Simulation summary

CaLaPdCu (space group F-43m), Ba substituting for La, 1 in 8
functional: GGA-PBEsol
remark: doubtful
energy of substitution: 0.7 eV

CdClI (space group P21/m, No. 11), sheet, number of layers: 2
functional: HSE06+D3
calculated electronic band gap: 3.7 eV

L11 PtCu (space group R-3m), Ag substituting for Pt, 1 in 16
functional: r²SCAN
lattice parameter a: 2.730 Å
lattice parameter c: 12.70 Å
mean dopant-site bond length (CN = 12): 2.703 Å
relative change in mean atomic volume: 0.384 %

Rb3KZn2Sn2 (space group Pm)
functional: PET-OMat-S (machine-learned potential)
ΔHf: -0.2 eV per atom

AlIn2N2As (space group Imm2, No. 44), neutral interstitial F, 30 atoms/cell
functional: HSE
density of states N(E) averaged over approximately EF ± 0.4 eV: 0.078 states/eV per atom

HgZnSe2 (space group Pna21), (100) surface, 10.7 Å film
functional: HLE16
electron affinity (EA): 5.4 eV

intermetallic TiNb5 (space group C2/m, No. 12), Zr substituting for Ti, site fraction 1/4
functional: HSEsol
density of states N(E) averaged over approximately EF ± 0.4 eV: 1.175 states/eV per atom

hafnium silver sulfide HfAg3S4 (space group P-43m, No. 215), neutral Ag antisite on the Hf site, 32 atoms/cell
functional: r²SCAN+SOC
density of states N(E) averaged over approximately EF ± 0.4 eV: 0.675 states/eV per atom

Y4SiGeTe2 (space group P2/m, No. 10), Se substituting for Te (site 1 of 2), site fraction 1/8
functional: GGA-PBEsol
density of states N(E) averaged over approximately EF ± 0.4 eV: 0.258 states/eV per atom

AlGa3PAs3 (space group Pc, No. 7), neutral native Ga interstitial, 32-atom cell, chemical potentials of the pure elements
functional: DFT-LDA
remark: doubtful: it includes the strain energy of another functional's geometry
E_form: 2.0 eV

Zn2Sn2PBi2Sb (space group P1)
functional: vdW-DF3-opt1
remark: doubtful: it includes the strain energy of another functional's geometry
ΔHf: 0.0 eV per atom

VPt3S8 (space group P-3m1), Rh substituting for Pt (site 1 of 2), 1 in 9
functional: rVV10
density of states N(E) averaged over approximately EF ± 0.4 eV: 0.385 states/eV per atom
spin polarisation in the vicinity of the Fermi level: 51.12 %
net spin magnetic moment per cell: 3.409 Bohr magnetons
maximum site-projected spin moment: 1.239 Bohr magnetons

MoTa4S3Se7 (space group Cm, No. 8), Sb substituting for S (site 1 of 3), site fraction 1/9
functional: rVV10
energy of substitution: 2.6 eV

AuK2I2Br3 (space group P1, No. 1)
functional: r²SCAN+rVV10
remark: doubtful: it includes the strain energy of another functional's geometry
energy relative to the composition-weighted average of K2AuI5 and K2AuBr5 in their C2/m forms: 1.241 meV atom⁻¹

intermetallic Ru4Ag2CuNi5 (space group Cm, No. 8)
functional: GGA-PBEsol
density of states N(E) averaged over approximately EF ± 0.4 eV: 1.449 states/eV per atom
spin polarisation in the vicinity of the Fermi level: -3.48 %
maximum site-projected spin moment: 0.510 Bohr magnetons
energy relative to the composition-weighted average of Ru2AgCu3 and Ru2AgNi3 in their Amm2 forms: 6.364 meV atom⁻¹

MnNa2SiSe4 (space group P-4, No. 81), neutral Si vacancy defect, 32 atoms/cell
functional: GGA-PBEsol
net spin magnetic moment per cell: 0.000 Bohr magnetons
maximum site-projected spin moment: 3.457 Bohr magnetons